First-principles data

Cr2Ga (space group I4/mmm, tetragonal) by r2SCAN meta-GGA => proportion of the equilibrium crystal habit covered by {001} faces 10.7 %
BaCu8P4 (space group I4/m, tetragonal) by r2SCAN meta-GGA => proportion of the equilibrium crystal habit covered by {001} faces 0.8 %
Pd (palladium) by r2SCAN meta-GGA => proportion of the equilibrium crystal habit covered by {001} faces 13.8 %
Ag3SnSe4 (space group I-42m, tetragonal) by r2SCAN+rVV10 => proportion of the equilibrium crystal habit covered by {001} faces 13.8 %
Rb3Ta(O2)4 (rubidium tetraperoxotantalate) (space group I-42m, tetragonal) by r2SCAN meta-GGA => proportion of the equilibrium crystal habit covered by {001} faces 6.9 %
CaPd4Al8 (space group I4/mmm, tetragonal) by r2SCAN+rVV10 => proportion of the equilibrium crystal habit covered by {001} faces 0.2 %
Ca4Bi2O (space group I4/mmm) by r2SCAN meta-GGA => proportion of the equilibrium crystal habit covered by {001} faces 42.1 %
In4As3Te (space group I-42m) by r2SCAN+rVV10 => proportion of the equilibrium crystal habit covered by {001} faces 0.3 %